wurtzite InN (P63mc), interstitial As, with the pure elements as reservoirs / HSE06 (remark: an unsure finite-size correction; a lower state may be missing; not checked against measurements) / formation energy with Fermi level in mid gap: 2.26 eV / most stable charge with Fermi level in mid gap: 3 e / formation energy with Fermi level at valence band top (charge +3): 1.25 eV
gallium antimonide GaSb, interstitial Cr, using elemental reference phases for the atomic chemical potentials / rev-vdW-DF2 with HSE06 band edges (remark: an unsure finite-size correction; a lower state may be missing; not checked against measurements) / formation energy with Fermi level in mid gap: 2.15 eV / most stable charge with Fermi level in mid gap: 1 e
cubic CdS (F-43m, no. 216), Ni at the Cd position, using elemental reference phases for the atomic chemical potentials / r2SCAN with HSE06 band edges (remark: not checked against measurements) / formation energy with Fermi level in mid gap: 1.25 eV / most stable charge with Fermi level in mid gap: 0.00 e
c-BP, N at the P position, using elemental reference phases for the atomic chemical potentials / r2SCAN with HSE06 band edges (remark: not checked against measurements) / formation energy with Fermi level in mid gap: 1.42 eV / most stable charge with Fermi level in mid gap: 0.00 e
cubic Y2O3 (Ia-3, no. 206), Pb at the Y position, Wyckoff site 8a, coordination number 6 with O ligands, mean distance 2.28 Å, each chemical potential equal to the energy per atom of the pure element / HSE06 (remark: a hybrid suits this metal reservoir poorly; not checked against measurements) / formation energy with Fermi level in mid gap: 7.52 eV / most stable charge with Fermi level in mid gap: -1 e / formation energy with Fermi level at valence band top (charge +1): 5.15 eV / formation energy with Fermi level at valence band top (charge -1): 10.35 eV / formation energy with Fermi level at valence band top (charge -2): 15.73 eV / formation energy with Fermi level at valence band top (charge -3): 21.27 eV
ZrO2 (Pca21), Ga on Zr's site, with the pure elements as reservoirs / rev-vdW-DF2 with HSE06 band edges (remark: not checked against measurements) / formation energy with Fermi level in mid gap: 5.85 eV / most stable charge with Fermi level in mid gap: -1 e
HfO2 (Pca21), Ta on Hf's site, in the growth that favours it most, with chemical potentials relative to the elements of -0.09 eV for Ta and -2.76 eV for Hf / r2SCAN with HSE06 band edges (remark: not checked against measurements) / formation energy with Fermi level in mid gap: -0.76 eV
corundum-type Ga2O3, B at the O position, using elemental reference phases for the atomic chemical potentials / rev-vdW-DF2 with HSE06 band edges (remark: not checked against measurements) / formation energy with Fermi level in mid gap: 1.89 eV / most stable charge with Fermi level in mid gap: 3 e
tetragonal PbTiO3 (P4mm), N on O's site, on the 2c site with 2 Ti neighbours at a mean 1.97 Å, with the pure elements as reservoirs / r2SCAN with HSE06 band edges (remark: not checked against measurements) / formation energy with Fermi level in mid gap: 4.10 eV / most stable charge with Fermi level in mid gap: -1 e
cubic copper oxide Cu2O (Pn-3m, no. 224), Pd at the Cu position, using elemental reference phases for the atomic chemical potentials / HSE06 (remark: a hybrid suits this metal reservoir poorly; not checked against measurements) / formation energy with Fermi level in mid gap: 0.58 eV / most stable charge with Fermi level in mid gap: 0.00 e / formation energy with Fermi level at valence band top (charge +1): 0.43 eV / formation energy with Fermi level at valence band top (charge 0): 0.58 eV / formation energy with Fermi level at valence band top (charge -1): 1.84 eV
YAG (Y3Al5O12), C at the Al position, Wyckoff position 24d, 4 O neighbors, mean distance 1.77 Å, chemical potentials referenced to the elemental phases (Δμi = 0) / rev-vdW-DF2 with HSE06 band edges (remark: not checked against measurements) / formation energy with Fermi level in mid gap: 6.07 eV / most stable charge with Fermi level in mid gap: 1 e
3C-SiC (F-43m, no. 216), Cd at the Si position, using elemental reference phases for the atomic chemical potentials / rev-vdW-DF2 with HSE06 band edges (remark: not converged with the cell's size; not checked against measurements) / formation energy with Fermi level in mid gap: 6.16 eV / most stable charge with Fermi level in mid gap: 0.00 e
CuAu-ordered GaAlAs2, Be at the Al position, ordered alloy, chemical potentials referenced to the elemental phases / HSE06 (remark: not checked against measurements) / formation energy with Fermi level in mid gap: 0.72 eV / most stable charge with Fermi level in mid gap: -1 e / formation energy with Fermi level at valence band top (charge -1): 1.65 eV
FeSi-type RuSi, S at the Si position, using elemental reference phases for the atomic chemical potentials / rev-vdW-DF2 with HSE06 band edges (remark: an unsure finite-size correction; not checked against measurements) / formation energy with Fermi level in mid gap: 1.79 eV / most stable charge with Fermi level in mid gap: 2 e
anatase (TiO2), Pt at the Ti position, best-case growth conditions for incorporation, μ_Pt = 0 eV and μ_Ti = -7.8 eV with the elemental standard states as zero / r2SCAN with HSE06 band edges (remark: not checked against measurements) / formation energy with Fermi level in mid gap: 1.45 eV
gallium nitride GaN, interstitial Co, using elemental reference phases for the atomic chemical potentials / r2SCAN with HSE06 band edges (remark: a lower state may be missing; not checked against measurements) / formation energy with Fermi level in mid gap: 4.20 eV / most stable charge with Fermi level in mid gap: 1 e
1T-HfS2 (P-3m1, no. 164), interstitial Al, using elemental reference phases for the atomic chemical potentials / rev-vdW-DF2 with HSE06 band edges (remark: a lower state may be missing; not checked against measurements) / formation energy with Fermi level in mid gap: -1.31 eV / most stable charge with Fermi level in mid gap: 3 e
rhombohedral lead zirconium titanium oxide Pb2ZrTiO6 (R3m, no. 160), interstitial As, using elemental reference phases for the atomic chemical potentials / r2SCAN with HSE06 band edges (remark: a lower state may be missing; not checked against measurements) / formation energy with Fermi level in mid gap: 3.22 eV / most stable charge with Fermi level in mid gap: 3 e
monoclinic indium aluminum nitride InAl7N8 (Cm, no. 8), Hf at the In position, ordered alloy, chemical potentials referenced to the elemental phases / HSE06 (remark: a hybrid suits this metal reservoir poorly; not checked against measurements) / formation energy with Fermi level in mid gap: -3.50 eV / most stable charge with Fermi level in mid gap: 1 e / formation energy with Fermi level at valence band top (charge +1): -5.78 eV
rhombohedral zinc indium gallium oxide ZnInGaO4 (R3m, no. 160), Mn at the Ga position, using elemental reference phases for the atomic chemical potentials / r2SCAN with HSE06 band edges (remark: not checked against measurements) / formation energy with Fermi level in mid gap: -0.12 eV / most stable charge with Fermi level in mid gap: 0.00 e
monoclinic As2Se3 (C2/m, no. 12), C at the As position, at the 4i position with 3 Se nearest neighbours, average bond length 2.47 Å, with elemental reservoirs / rev-vdW-DF2 with HSE06 band edges (remark: not checked against measurements) / formation energy with Fermi level in mid gap: 3.08 eV / most stable charge with Fermi level in mid gap: 1 e
cubic C (Fd-3m, no. 227), substitutional Ni, using elemental reference phases for the atomic chemical potentials / r2SCAN with HSE06 band edges (remark: not checked against measurements) / formation energy with Fermi level in mid gap: 7.76 eV / most stable charge with Fermi level in mid gap: 0.00 e
orthorhombic GeSe, Sb at the Se position, using elemental reference phases for the atomic chemical potentials / rev-vdW-DF2 with HSE06 band edges (remark: not checked against measurements) / formation energy with Fermi level in mid gap: 1.30 eV / most stable charge with Fermi level in mid gap: -1 e
alpha-MoTe2, Hf at the Mo position, using elemental reference phases for the atomic chemical potentials / HSE06 (remark: a hybrid suits this metal reservoir poorly; not checked against measurements) / formation energy with Fermi level in mid gap: -1.12 eV / most stable charge with Fermi level in mid gap: -1 e / formation energy with Fermi level at valence band top (charge 0): -0.84 eV / formation energy with Fermi level at valence band top (charge -1): -0.52 eV / formation energy with Fermi level at valence band top (charge -2): 0.17 eV